{"formula": "GaN (space group P63mc) doped with 1.2×10²¹ cm⁻³ Mg (2.78% of the Ga sublattice)", "case": "periodic array of neutral dopants, at the undoped r2SCAN lattice, no spin-orbit coupling", "xc": "TASK on r2SCAN geometries", "remark": "not checked against measurements", "band velocity relative to the undoped band's (corrected for the array's band folding, at the Fermi surface)": 0.90, "spectral weight kept by the unfolded band (at the Fermi surface) [%]": 82, "share of the band on Mg (at the Fermi surface) [%]": 0.8, "share of the band on the replaced atom before doping (at the Fermi surface) [%]": 0.6}
{"formula": "B-doped SiGe (F-43m, 2.2×10²⁰ cm⁻³, 0.926% of Ge sites substituted)", "case": "ordered alloy, periodic array of neutral dopants, at the undoped r2SCAN lattice, no spin-orbit coupling", "xc": "TASK on r2SCAN geometries", "remark": "not checked against measurements", "band velocity relative to the undoped band's (corrected for the array's band folding, at the Fermi surface)": 0.99, "spectral weight kept by the unfolded band (at the Fermi surface) [%]": 99, "share of the band on B (at the Fermi surface) [%]": 0.6, "share of the band on the replaced atom before doping (at the Fermi surface) [%]": 0.6}
{"formula": "Sb-doped SiGe (F-43m, 7.3×10²⁰ cm⁻³, 3.12% of Ge sites substituted)", "case": "ordered alloy, periodic array of neutral dopants, at the undoped r2SCAN lattice, no spin-orbit coupling", "xc": "LAK on r2SCAN geometries", "remark": "not checked against measurements", "band velocity relative to the undoped band's (corrected for the array's band folding, at the Fermi surface)": 1, "spectral weight kept by the unfolded band (at the Fermi surface) [%]": 93, "share of the band on Sb (at the Fermi surface) [%]": 5.7, "share of the band on the replaced atom before doping (at the Fermi surface) [%]": 1.7}
{"formula": "In-doped Ge (Fd-3m, 8.1×10²⁰ cm⁻³, 1.85 at.% substitutional In)", "case": "periodic array of neutral dopants, at the undoped r2SCAN lattice, no spin-orbit coupling, conduction band edge taken at L", "xc": "r²SCAN", "remark": "not checked against measurements", "band velocity relative to the undoped band's (corrected for the array's band folding, at the Fermi surface)": 0.99, "spectral weight kept by the unfolded band (at the Fermi surface) [%]": 85, "share of the band on In (at the Fermi surface) [%]": 6.3, "share of the band on the replaced atom before doping (at the Fermi surface) [%]": 1.9}
{"formula": "Sb-doped InGaZnO4 (R3m, 25% of In sites substituted, 3.1×10²¹ cm⁻³)", "case": "crystal with Ga and Zn in separate layers, periodic array of neutral dopants, at the undoped r2SCAN lattice, no spin-orbit coupling", "xc": "TASK on r2SCAN geometries", "remark": "not checked against measurements", "band velocity relative to the undoped band's (corrected for the array's band folding, conduction band, at the level that one electron per dopant would reach)": 0.92, "spectral weight kept by the unfolded band (conduction band, at the level that one electron per dopant would reach) [%]": 75, "share of the band on Sb (conduction band, at the level that one electron per dopant would reach) [%]": 7.4, "share of the band on the replaced atom before doping (conduction band, at the level that one electron per dopant would reach) [%]": 5.8}
{"formula": "Zn-doped InAs (F-43m, 2.8×10²⁰ cm⁻³, 1.56% of In sites substituted)", "case": "periodic array of neutral dopants, at the undoped r2SCAN+rVV10 lattice, no spin-orbit coupling", "xc": "LAK on r2SCAN geometries", "remark": "not checked against measurements", "band velocity relative to the undoped band's (corrected for the array's band folding, at the Fermi surface)": 0.98, "spectral weight kept by the unfolded band (at the Fermi surface) [%]": 98, "share of the band on Zn (at the Fermi surface) [%]": 1.0, "share of the band on the replaced atom before doping (at the Fermi surface) [%]": 0.4}
{"formula": "B-doped SiGe (F-43m, 3.7×10²⁰ cm⁻³, 1.56% of Ge sites substituted)", "case": "ordered alloy, periodic array of neutral dopants, at the undoped r2SCAN lattice, no spin-orbit coupling", "xc": "LAK on r2SCAN geometries", "remark": "not checked against measurements", "band velocity relative to the undoped band's (corrected for the array's band folding, at the Fermi surface)": 0.99, "spectral weight kept by the unfolded band (at the Fermi surface) [%]": 99, "share of the band on B (at the Fermi surface) [%]": 0.9, "share of the band on the replaced atom before doping (at the Fermi surface) [%]": 0.9}
{"formula": "Fd-3m germanium host with silicon impurities at 3.12% occupancy of the Ge site (1.4×10²¹ cm⁻³)", "case": "periodic array of neutral dopants, at the undoped r2SCAN lattice, no spin-orbit coupling, conduction band edge taken at L", "xc": "HSE06 on r2SCAN geometries", "remark": "not checked against measurements", "band velocity relative to the undoped band's (corrected for the array's band folding, conduction band, at the level that one electron per dopant would reach)": 0.99, "spectral weight kept by the unfolded band (conduction band, at the level that one electron per dopant would reach) [%]": 99, "share of the band on Si (conduction band, at the level that one electron per dopant would reach) [%]": 2.5, "share of the band on the replaced atom before doping (conduction band, at the level that one electron per dopant would reach) [%]": 3.1}